crystal & symmetry & system & method & remark & result \\
\hline
beta-SrCN2 & - & substitutional Si impurity at the N site & r2SCAN with HSE06 band edges & further charges may be stable & unpaired electrons (charge +3) 0.00; unpaired electrons (charge +1) 0.00; unpaired electrons (charge 0) 1; unpaired electrons (charge -1) 0.00 \\
CsCuBr3 & C2221 & (001) surface, ending in half a plane of CsBr over Br & r2SCAN+rVV10 & - & outer atoms move out from slab middle (Cs) -0.09 Å; outer atoms move out from slab middle (Br) -0.10 Å \\
topaz-type Al2GeO4F2 & - & - & r2SCAN & - & energy of formation -3.04 eV/atom \\
BiPS4 & Ibca, no. 73 & (112)-oriented surface, terminated by 2 S, with half a plane of S and 2 S beneath, from the bulk band edges & HSE06 & - & ionization energy 6.88 eV \\
α-quartz SiO2 & P3221, no. 154 & S-Li pair (S_O–Li_i) & HSE06 & the host may rearrange around S_O–Li_i(0) & binding energy (positive if they attract) (between neutral defects) 0.06 eV \\
C10H8N6Se2Zn & Cmce, no. 64 & (130)-oriented surface, H-terminated, with HSe, C2H (out of C4H2N), N, C, C2HN (out of C4H2N), H, N, Zn, N and HSe beneath, from the bulk band edges & r2SCAN+rVV10 & - & ionization energy 6.14 eV \\
β-Ge3N4 & - & substitutional C impurity at the N site, site multiplicity 6, Wyckoff letter h, frac. coords 0.33 0.3 0.25 & r2SCAN with HSE06 band edges & - & transition level above valence band (0/-1) 1.89 eV; transition level below conduction band (0/-1) 1.81 eV \\
Ba2N & R-3m, no. 166 & (0001)-oriented surface, Ba-terminated, with N beneath & r2SCAN+rVV10 & - & cleavage energy 48.1 meV/Å²; tensile surface stress averaged over directions 0.2 N/m \\